Simulation summary

When AlGeSe (R-3m) is calculated with r2SCAN, the high-frequency dielectric constant ε<sub>∞</sub> (r2SCAN) is 7.28.

When GaAs (gallium monoarsenide) is calculated with r2SCAN, the high-frequency dielectric constant ε<sub>∞</sub> (r2SCAN) is 11.46. Experimentally, it has an electronic permittivity of 10.88 (300 K, derived from static permittivity and phonon energies by Lyddane-Sachs-Teller relation).

We ran r2SCAN on orthorhombic Cs<sub>2</sub>Li<sub>2</sub>ZrS<sub>4</sub> (No. 21) and found that its high-frequency dielectric constant ε<sub>∞</sub> (r2SCAN) is 3.62.

When Ag2GaAlSe4 (I-4) is calculated with r2SCAN, the high-frequency dielectric constant ε<sub>∞</sub> (r2SCAN) is 6.84.

We ran r2SCAN on monoclinic Tl<sub>2</sub>Ge<sub>2</sub>Se<sub>5</sub> (No. 15) and found that its high-frequency dielectric constant ε<sub>∞</sub> (r2SCAN) is 7.54.

We ran r2SCAN on orthorhombic BaCu<sub>2</sub>Se<sub>2</sub> and found that its high-frequency dielectric constant ε<sub>∞</sub> (r2SCAN) is 8.97.

When rhombohedral SrSnO<sub>3</sub> (strontium tin oxide) (No. 148) is calculated with r2SCAN, the high-frequency dielectric constant ε<sub>∞</sub> (r2SCAN) is 3.55.

When CaSn(BO3)2 (R-3) is calculated with r2SCAN, the high-frequency dielectric constant ε<sub>∞</sub> (r2SCAN) is 3.10.

We ran r2SCAN on Mg3Ta2O8 (C2/c) and found that its high-frequency dielectric constant ε<sub>∞</sub> (r2SCAN) is 3.46.

When tetragonal SrHfN<sub>2</sub> (No. 129) is calculated with r2SCAN, the high-frequency dielectric constant ε<sub>∞</sub> (r2SCAN) is 5.98.

We ran r2SCAN on orthorhombic BaGa<sub>2</sub>O<sub>3</sub>S (No. 44) and found that its high-frequency dielectric constant ε<sub>∞</sub> (r2SCAN) is 3.76.

We ran r2SCAN on monoclinic AlF<sub>3</sub> (aluminium trifluoride) (No. 12) and found that its high-frequency dielectric constant ε<sub>∞</sub> (r2SCAN) is 1.84.

We ran r2SCAN on rhombohedral ordered ZnTe<sub>0.25</sub>Se<sub>0.75</sub> (No. 160) and found that its high-frequency dielectric constant ε<sub>∞</sub> (r2SCAN) is 6.83.

We ran r2SCAN on orthorhombic BiSbSe<sub>3</sub> and found that its high-frequency dielectric constant ε<sub>∞</sub> (r2SCAN) is 14.97.

We ran r2SCAN on Mg3ZnS4 (Pmn21) and found that its high-frequency dielectric constant ε<sub>∞</sub> (r2SCAN) is 4.11.

We ran r2SCAN on orthorhombic ZnBe<sub>2</sub>S<sub>3</sub> (No. 43) and found that its high-frequency dielectric constant ε<sub>∞</sub> (r2SCAN) is 5.15.

We ran r2SCAN on monoclinic Mg<sub>2</sub>HgTe<sub>3</sub> (No. 9) and found that its high-frequency dielectric constant ε<sub>∞</sub> (r2SCAN) is 6.60.

We ran r2SCAN on Sr2Sc2O5 (Ima2) and found that its high-frequency dielectric constant ε<sub>∞</sub> (r2SCAN) is 3.72.

When HgZn2S3 (Cc) is calculated with r2SCAN, the high-frequency dielectric constant ε<sub>∞</sub> (r2SCAN) is 6.37.

We ran r2SCAN on tetragonal ZnSnSb<sub>2</sub> (zinc tin antimonide) (No. 122) and found that its high-frequency dielectric constant ε<sub>∞</sub> (r2SCAN) is 17.95.

When trigonal LiAgTiF<sub>6</sub> (No. 150) is calculated with r2SCAN, the high-frequency dielectric constant ε<sub>∞</sub> (r2SCAN) is 2.66.

When orthorhombic InSbSe<sub>3</sub> (No. 36) is calculated with r2SCAN, the high-frequency dielectric constant ε<sub>∞</sub> (r2SCAN) is 11.79.

When monoclinic Sr<sub>2</sub>SiS<sub>4</sub> (No. 4) is calculated with r2SCAN, the high-frequency dielectric constant ε<sub>∞</sub> (r2SCAN) is 4.43.

We ran r2SCAN on CaAgAsO4 (Cmcm) and found that its high-frequency dielectric constant ε<sub>∞</sub> (r2SCAN) is 3.50.